Simulation summary

Q: What does r²SCAN give for an In atom (with a share of the trapped electrons; neighbours O at 2.17 and 2.22 Å; nearest metal Zn at 3.21 Å; 3.54 Å from the defect) at interstitial H (charge -1; as a hydroxyl; nearest metals Ga at 2.4 Å, Ga at 2.5 Å, Zn at 2.5 Å, Zn at 3.2 Å and In at 3.4 Å) in underdense amorphous InGaZnO4 of density 4.75 g/cm³ (remark: not checked against measurements; a learned potential made the glass; metals trap two of the electrons, and in HSE06 such forms are almost never as stable as charge +1; includes a lasting rearrangement of the glass; without the cell's charged background, about 0.2 eV higher per unit of positive charge; with the core hole its sign may differ)?
A: The In 1s XPS binding energy shift (initial-state approximation) referenced to the mean of all In sites in the defect-free film is -0.15 eV and the change in the atom's initial-state In 1s binding energy on introducing the defect is -0.67 eV.